Relaxed structures from a DFT study of Be on Si's site at the 90° Shockley partial in Si (Fd-3m)

They can include metastable forms and reference structures, such as a clean host or a free molecule. Learned potentials proposed many of the starting structures, and made any amorphous part.

The defect in the dipole's cell (BeSi575), relaxed in r2SCAN:
576
Lattice="18.8602 -18.9094 0.0129 21.0645 18.9094 -0.0214 0 0 15.3992" pbc="T T T"
Si 19.639 -16.15 0.021
Si 21.828 -15.35 0.021
Si 15.067 -13.004 0.016
Si 21.737 -12.992 0.014
Si 17.289 -12.207 0.017
Si 23.922 -12.162 0.012
Si 10.549 -9.874 0.017
Si 17.259 -9.84 0.013
Si 23.896 -9.821 0.007
Si 19.485 -9.054 0.011
Si 19.518 -6.692 0.011
Si 8.259 -5.887 0.011
Si 15.069 -5.897 0.005
Si 21.746 -5.902 0.007
Si 28.328 -5.937 0.016
Si 28.379 -3.597 0.018
Si 34.769 -3.595 0.004
Si 8.184 -3.512 0
Si 15.168 -3.529 0.004
Si 21.853 -3.542 0.007
Si 3.677 -2.759 0.022
Si 17.442 -2.755 0.004
Si 24.089 -2.755 -0.002
Si 17.743 -0.405 0.012
Si 1.079 0.396 0.034
Si 19.984 0.398 -0.005
Si 20.264 2.748 0.005
Si 34.007 2.697 0.013
Si 7.341 2.792 0.002
Si 13.746 2.898 0.015
Si 29.356 3.39 0.045
Si 22.516 3.54 0.005
Si 36.221 3.538 0.002
Si 15.955 3.611 0.006
Si 29.371 5.8 0.026
Si 16.016 5.947 0.008
Si 22.62 5.899 0.004
Si 31.611 6.63 0.002
Si 18.227 6.715 0.003
Si 24.866 6.671 0.007
Si 24.894 9.039 0.004
Si 11.643 9.073 -0.011
Si 18.246 9.062 0.005
Si 13.847 9.84 0.022
Si 27.13 9.82 0.015
Si 20.455 9.851 -0.001
Si 20.418 12.207 -0.002
Si 27.103 12.198 0.002
Si 16.007 12.973 -0.002
Si 22.629 12.993 -0.003
Si 22.531 15.352 -0.003
Si 18.088 16.136 0.001
Si 30.511 -2.697 0.109
Si 3.346 -0.4 0.083
Si 7.63 0.428 0.073
Si 13.816 12.178 0.051
Si 13.351 0.615 0.262
Be 31.144 -0.572 0.606
Si 11.136 0.619 1.255
Si 11.719 -3.426 1.807
Si 33.24 -0.51 1.76
Si 10.579 2.871 1.76
Si 16.32 -16.145 1.944
Si 18.523 -15.346 1.946
Si 18.422 -12.989 1.94
Si 25.026 -12.955 1.923
Si 13.898 -12.259 1.94
Si 20.629 -12.199 1.937
Si 13.893 -9.866 1.931
Si 20.596 -9.843 1.933
Si 27.19 -9.809 1.905
Si 16.132 -9.063 1.94
Si 29.409 -9.08 1.924
Si 9.431 -9.049 1.943
Si 22.804 -9.043 1.933
Si 29.403 -6.754 1.927
Si 16.166 -6.686 1.941
Si 22.831 -6.694 1.931
Si 9.435 -6.642 1.931
Si 18.413 -5.907 1.937
Si 25.046 -5.913 1.923
Si 11.686 -5.827 1.87
Si 25.133 -3.563 1.926
Si 18.518 -3.542 1.939
Si 20.77 -2.751 1.929
Si 27.349 -2.804 1.948
Si 33.713 -2.804 1.947
Si 14.056 -2.7 1.908
Si 27.717 -0.462 1.884
Si 21.056 -0.4 1.912
Si 23.332 0.384 1.861
Si 37.701 0.405 1.92
Si 23.628 2.734 1.917
Si 4.077 2.762 1.935
Si 16.969 2.759 1.935
Si 32.746 3.376 1.935
Si 19.196 3.548 1.931
Si 25.924 3.478 1.913
Si 6.229 3.61 1.906
Si 12.713 3.734 1.92
Si 32.724 5.793 1.925
Si 19.298 5.904 1.928
Si 25.992 5.856 1.92
Si 12.735 6.043 1.928
Si 14.949 6.747 1.933
Si 21.523 6.696 1.927
Si 8.345 6.774 1.862
Si 28.269 9.017 1.937
Si 14.95 9.078 1.942
Si 21.555 9.057 1.926
Si 23.781 9.842 1.926
Si 17.15 9.858 1.928
Si 17.109 12.203 1.926
Si 23.754 12.208 1.925
Si 19.305 12.991 1.924
Si 25.979 13.004 1.927
Si 19.202 15.341 1.92
Si 21.392 16.143 1.919
Si 21.076 18.501 1.928
Si 31.584 -5.942 1.992
Si 31.52 -3.592 2.021
Si 4.832 -3.538 1.95
Si 7.056 -2.708 1.957
Si 14.531 -0.371 2.009
Si 4.478 0.414 2.002
Si 16.75 0.404 1.96
Si 30.431 2.566 2.012
Si 28.256 6.613 1.957
Si 6.791 -0.34 2.108
Si 29.969 0.201 2.362
Si 11.235 -0.34 3.462
Si 34.288 0.355 3.701
Si 9.47 3.686 3.695
Si 26.091 -9.066 3.838
Si 12.775 -9.036 3.848
Si 26.094 -6.737 3.848
Si 12.791 -6.634 3.826
Si 24.074 -2.761 3.847
Si 10.658 -2.649 3.754
Si 24.324 -0.411 3.812
Si 36.585 -0.411 3.806
Si 26.558 0.346 3.756
Si 1.099 0.404 3.849
Si 34 2.713 3.841
Si 13.687 2.787 3.826
Si 22.528 3.537 3.841
Si 36.219 3.539 3.843
Si 22.631 5.901 3.845
Si 9.451 6.012 3.764
Si 24.879 6.676 3.841
Si 11.644 6.779 3.849
Si 18.235 9.044 3.848
Si 24.911 9.053 3.844
Si 20.411 12.195 3.848
Si 27.146 12.246 3.846
Si 22.619 12.983 3.847
Si 22.515 15.34 3.843
Si 18.097 16.149 3.841
Si 19.647 -16.146 3.871
Si 21.833 -15.343 3.871
Si 15.069 -13.007 3.862
Si 21.734 -12.991 3.863
Si 17.291 -12.21 3.863
Si 23.927 -12.193 3.857
Si 10.547 -9.878 3.864
Si 17.264 -9.846 3.86
Si 23.891 -9.849 3.855
Si 19.488 -9.059 3.858
Si 19.52 -6.699 3.857
Si 28.31 -6.033 3.853
Si 15.053 -5.871 3.864
Si 21.744 -5.904 3.855
Si 8.322 -5.808 3.864
Si 28.326 -3.724 3.863
Si 34.794 -3.594 3.87
Si 15.127 -3.492 3.869
Si 21.848 -3.549 3.851
Si 8.309 -3.391 3.855
Si 3.653 -2.768 3.866
Si 17.421 -2.741 3.866
Si 3.332 -0.407 3.871
Si 17.726 -0.391 3.92
Si 13.432 0.428 3.9
Si 20 0.397 3.868
Si 20.276 2.749 3.852
Si 27 2.678 3.868
Si 7.296 2.894 3.857
Si 15.903 3.559 3.855
Si 29.366 5.79 3.901
Si 15.993 5.912 3.856
Si 31.609 6.625 3.855
Si 18.209 6.693 3.85
Si 11.638 9.101 3.855
Si 13.849 9.843 3.864
Si 20.445 9.839 3.851
Si 27.152 9.851 3.852
Si 13.826 12.176 3.883
Si 16.013 12.974 3.86
Si 30.461 -2.857 4.013
Si 29.341 3.371 3.952
Si 7.704 0.603 4.123
Si 29.899 -0.617 4.593
Si 9.908 0.608 5.124
Si 27.682 -0.617 5.547
Si 10.448 2.853 5.628
Si 11.708 -3.435 5.739
Si 33.431 -0.424 5.725
Si 37.711 0.398 5.722
Si 8.357 6.75 5.714
Si 16.305 -16.154 5.793
Si 18.512 -15.356 5.797
Si 18.414 -12.997 5.792
Si 25.023 -12.944 5.796
Si 13.941 -12.207 5.786
Si 20.623 -12.207 5.79
Si 20.587 -9.852 5.786
Si 13.915 -9.832 5.772
Si 27.194 -9.826 5.759
Si 9.429 -9.053 5.789
Si 22.795 -9.06 5.779
Si 29.4 -9.061 5.792
Si 16.15 -9.048 5.782
Si 9.432 -6.65 5.786
Si 16.18 -6.68 5.779
Si 22.815 -6.714 5.781
Si 29.397 -6.738 5.799
Si 31.601 -5.993 5.834
Si 18.424 -5.904 5.78
Si 25.025 -5.944 5.774
Si 11.679 -5.834 5.764
Si 4.817 -3.555 5.782
Si 25.084 -3.61 5.778
Si 18.531 -3.545 5.778
Si 27.292 -2.9 5.772
Si 33.707 -2.788 5.789
Si 7.026 -2.711 5.771
Si 14.017 -2.694 5.818
Si 20.781 -2.75 5.777
Si 21.074 -0.401 5.783
Si 4.318 0.407 5.823
Si 16.592 0.41 5.844
Si 23.318 0.399 5.76
Si 23.606 2.749 5.775
Si 4.08 2.772 5.784
Si 16.956 2.754 5.782
Si 19.192 3.541 5.774
Si 25.883 3.514 5.771
Si 32.86 3.507 5.791
Si 6.237 3.63 5.801
Si 12.66 3.588 5.753
Si 12.704 5.935 5.76
Si 19.296 5.901 5.774
Si 25.976 5.882 5.774
Si 32.784 5.879 5.779
Si 28.235 6.643 5.798
Si 14.914 6.708 5.778
Si 21.525 6.687 5.771
Si 21.555 9.047 5.772
Si 28.261 9.035 5.781
Si 14.932 9.052 5.787
Si 17.143 9.824 5.773
Si 23.781 9.83 5.771
Si 17.115 12.166 5.769
Si 23.75 12.196 5.768
Si 19.303 12.988 5.771
Si 25.971 12.989 5.769
Si 19.208 15.345 5.766
Si 21.399 16.145 5.769
Si 21.11 18.509 5.753
Si 31.579 -3.669 5.885
Si 6.527 -0.375 5.883
Si 14.268 -0.332 5.946
Si 30.638 2.671 5.886
Si 31.251 0.37 6.2
Si 9.813 -0.373 7.311
Si 26.761 0.332 7.547
Si 10.407 -2.682 7.597
Si 24.445 -0.41 7.642
Si 34.522 0.369 7.618
Si 9.466 3.676 7.587
Si 9.442 6 7.64
Si 19.644 -16.15 7.722
Si 21.831 -15.348 7.721
Si 15.072 -12.997 7.717
Si 21.739 -12.99 7.714
Si 17.293 -12.202 7.718
Si 23.924 -12.161 7.712
Si 10.548 -9.867 7.718
Si 17.262 -9.836 7.713
Si 23.899 -9.819 7.707
Si 12.784 -9.053 7.699
Si 19.487 -9.051 7.711
Si 26.106 -9.037 7.684
Si 12.813 -6.667 7.676
Si 19.518 -6.69 7.711
Si 26.127 -6.697 7.698
Si 8.258 -5.887 7.71
Si 15.069 -5.895 7.705
Si 21.745 -5.901 7.707
Si 28.34 -5.93 7.72
Si 28.385 -3.586 7.729
Si 34.808 -3.63 7.689
Si 8.183 -3.513 7.7
Si 15.167 -3.528 7.704
Si 21.85 -3.541 7.707
Si 3.678 -2.761 7.721
Si 17.441 -2.753 7.703
Si 24.084 -2.753 7.699
Si 17.744 -0.403 7.71
Si 36.731 -0.41 7.675
Si 1.091 0.397 7.736
Si 19.985 0.399 7.69
Si 20.263 2.749 7.703
Si 27.024 2.691 7.666
Si 34.018 2.705 7.719
Si 7.341 2.79 7.702
Si 13.746 2.898 7.714
Si 29.334 3.427 7.741
Si 22.514 3.54 7.701
Si 36.227 3.548 7.709
Si 15.955 3.613 7.704
Si 29.362 5.823 7.719
Si 22.619 5.899 7.701
Si 16.014 5.951 7.705
Si 31.609 6.641 7.701
Si 11.646 6.743 7.681
Si 18.227 6.714 7.701
Si 24.865 6.671 7.702
Si 24.893 9.039 7.701
Si 11.643 9.066 7.688
Si 18.246 9.061 7.702
Si 13.848 9.831 7.719
Si 20.456 9.848 7.698
Si 27.13 9.818 7.709
Si 13.826 12.164 7.749
Si 20.42 12.204 7.696
Si 27.103 12.197 7.699
Si 16.021 12.944 7.688
Si 22.63 12.991 7.696
Si 22.533 15.35 7.695
Si 18.105 16.134 7.693
Si 30.598 -2.849 7.846
Si 3.353 -0.401 7.784
Si 7.627 0.426 7.773
Si 13.352 0.615 7.962
Si 31.148 -0.61 8.373
Si 11.137 0.617 8.954
Si 33.348 -0.608 9.378
Si 11.719 -3.424 9.507
Si 10.58 2.869 9.459
Si 16.325 -16.147 9.646
Si 18.526 -15.346 9.647
Si 18.423 -12.989 9.64
Si 25.024 -12.96 9.623
Si 13.896 -12.257 9.64
Si 20.63 -12.198 9.637
Si 13.892 -9.864 9.631
Si 20.597 -9.842 9.633
Si 27.186 -9.819 9.605
Si 16.131 -9.063 9.64
Si 29.404 -9.093 9.623
Si 9.43 -9.045 9.644
Si 22.805 -9.042 9.633
Si 29.399 -6.774 9.63
Si 16.165 -6.686 9.641
Si 22.833 -6.692 9.63
Si 9.434 -6.64 9.631
Si 18.411 -5.906 9.637
Si 25.047 -5.909 9.623
Si 11.686 -5.825 9.57
Si 25.138 -3.557 9.624
Si 18.516 -3.542 9.639
Si 33.749 -2.899 9.633
Si 20.766 -2.751 9.629
Si 14.057 -2.699 9.608
Si 21.046 -0.399 9.614
Si 27.61 -0.431 9.581
Si 23.316 0.39 9.566
Si 37.719 0.403 9.621
Si 23.621 2.739 9.617
Si 4.077 2.759 9.636
Si 16.969 2.762 9.634
Si 32.732 3.381 9.633
Si 19.197 3.548 9.632
Si 25.914 3.487 9.615
Si 6.228 3.607 9.605
Si 12.714 3.732 9.62
Si 32.72 5.796 9.622
Si 19.298 5.905 9.628
Si 25.988 5.863 9.62
Si 12.736 6.041 9.629
Si 14.95 6.746 9.633
Si 21.524 6.695 9.627
Si 8.342 6.767 9.561
Si 28.266 9.024 9.636
Si 14.952 9.076 9.644
Si 21.555 9.056 9.627
Si 23.781 9.84 9.626
Si 17.153 9.851 9.628
Si 17.115 12.193 9.628
Si 23.753 12.206 9.625
Si 19.309 12.988 9.624
Si 25.978 13.001 9.627
Si 19.208 15.338 9.62
Si 21.395 16.141 9.619
Si 21.087 18.5 9.629
Si 31.592 -6.009 9.711
Si 4.83 -3.54 9.651
Si 27.354 -2.787 9.653
Si 7.054 -2.709 9.658
Si 14.533 -0.37 9.709
Si 4.476 0.411 9.706
Si 16.753 0.405 9.66
Si 30.382 2.643 9.725
Si 28.25 6.625 9.657
Si 31.573 -3.686 9.779
Si 6.79 -0.342 9.81
Si 29.805 0.337 10.013
Si 11.236 -0.34 11.162
Si 34.267 0.335 11.385
Si 9.47 3.684 11.395
Si 26.089 -9.067 11.536
Si 12.774 -9.035 11.548
Si 26.092 -6.739 11.546
Si 12.791 -6.634 11.525
Si 28.307 -6.033 11.549
Si 21.845 -3.549 11.549
Si 24.071 -2.759 11.543
Si 10.658 -2.648 11.454
Si 24.301 -0.405 11.523
Si 36.572 -0.417 11.487
Si 26.521 0.363 11.478
Si 33.986 2.697 11.531
Si 13.688 2.787 11.527
Si 22.529 3.537 11.547
Si 36.209 3.529 11.539
Si 22.631 5.901 11.548
Si 9.451 6.009 11.463
Si 24.879 6.677 11.546
Si 11.644 6.776 11.55
Si 24.911 9.054 11.547
Si 27.146 12.245 11.548
Si 22.618 12.982 11.548
Si 22.512 15.34 11.546
Si 18.101 16.145 11.542
Si 19.648 -16.148 11.572
Si 21.833 -15.344 11.571
Si 15.064 -13.014 11.56
Si 21.733 -12.993 11.563
Si 17.287 -12.215 11.562
Si 23.926 -12.194 11.557
Si 10.547 -9.877 11.564
Si 23.89 -9.85 11.554
Si 17.261 -9.85 11.559
Si 19.486 -9.061 11.558
Si 19.519 -6.7 11.555
Si 15.053 -5.87 11.564
Si 21.742 -5.905 11.553
Si 8.321 -5.808 11.565
Si 28.332 -3.725 11.558
Si 34.807 -3.611 11.589
Si 15.127 -3.492 11.57
Si 8.309 -3.391 11.556
Si 3.652 -2.77 11.568
Si 17.421 -2.74 11.566
Si 3.328 -0.41 11.578
Si 17.727 -0.39 11.622
Si 1.093 0.401 11.557
Si 13.433 0.428 11.601
Si 20.001 0.397 11.575
Si 20.276 2.749 11.555
Si 26.989 2.694 11.572
Si 7.296 2.892 11.557
Si 15.904 3.559 11.556
Si 29.355 5.814 11.611
Si 15.994 5.912 11.558
Si 31.606 6.626 11.556
Si 18.209 6.694 11.553
Si 18.234 9.045 11.553
Si 11.638 9.097 11.555
Si 13.854 9.828 11.577
Si 20.445 9.839 11.552
Si 27.151 9.851 11.556
Si 13.833 12.154 11.61
Si 20.409 12.195 11.551
Si 16.017 12.959 11.562
Si 30.469 -2.863 11.709
Si 29.324 3.416 11.674
Si 7.704 0.602 11.824
Si 29.936 -0.602 12.212
Si 9.909 0.608 12.824
Si 27.717 -0.617 13.218
Si 10.448 2.853 13.328
Si 11.709 -3.435 13.439
Si 33.404 -0.428 13.405
Si 37.67 0.388 13.425
Si 8.358 6.751 13.413
Si 16.297 -16.159 13.489
Si 18.507 -15.361 13.493
Si 18.41 -13.001 13.491
Si 25.023 -12.943 13.495
Si 13.932 -12.22 13.484
Si 20.619 -12.21 13.489
Si 20.585 -9.854 13.485
Si 13.91 -9.84 13.471
Si 27.194 -9.824 13.457
Si 9.429 -9.055 13.49
Si 16.146 -9.053 13.482
Si 22.793 -9.061 13.478
Si 29.401 -9.059 13.489
Si 9.433 -6.651 13.486
Si 16.178 -6.683 13.478
Si 22.813 -6.715 13.479
Si 29.396 -6.734 13.497
Si 31.595 -5.973 13.541
Si 18.423 -5.906 13.48
Si 25.022 -5.943 13.47
Si 11.679 -5.834 13.464
Si 4.816 -3.555 13.483
Si 25.085 -3.607 13.47
Si 18.531 -3.546 13.478
Si 27.292 -2.897 13.462
Si 20.782 -2.751 13.478
Si 33.682 -2.788 13.483
Si 7.026 -2.711 13.472
Si 14.017 -2.695 13.518
Si 21.076 -0.402 13.493
Si 4.318 0.407 13.524
Si 16.591 0.41 13.545
Si 23.322 0.397 13.48
Si 23.609 2.748 13.481
Si 4.08 2.772 13.484
Si 16.957 2.753 13.483
Si 19.192 3.541 13.476
Si 25.886 3.514 13.485
Si 32.841 3.476 13.486
Si 6.237 3.63 13.5
Si 12.66 3.588 13.453
Si 12.704 5.935 13.461
Si 19.296 5.901 13.476
Si 25.977 5.882 13.481
Si 32.774 5.859 13.475
Si 28.235 6.646 13.513
Si 14.916 6.704 13.483
Si 21.525 6.687 13.473
Si 14.934 9.046 13.497
Si 21.555 9.048 13.474
Si 28.26 9.036 13.489
Si 17.141 9.829 13.48
Si 23.781 9.83 13.473
Si 17.109 12.173 13.482
Si 23.749 12.196 13.47
Si 19.3 12.99 13.475
Si 25.971 12.989 13.471
Si 19.201 15.347 13.474
Si 21.395 16.145 13.473
Si 21.085 18.506 13.457
Si 31.536 -3.641 13.62
Si 6.527 -0.375 13.585
Si 14.268 -0.332 13.646
Si 30.618 2.625 13.57
Si 31.227 0.306 13.918
Si 9.814 -0.373 15.01
Si 10.408 -2.682 15.297
Si 24.485 -0.417 15.347
Si 26.827 0.31 15.252
Si 34.449 0.355 15.34
Si 9.466 3.679 15.286
Si 9.442 6.003 15.34
Si 12.784 -9.057 15.398
Si 26.103 -9.039 15.382
Si 12.813 -6.67 15.375
Si 26.119 -6.701 15.395
Si 36.68 -0.417 15.389
Si 27.042 2.675 15.371
Si 11.646 6.747 15.381
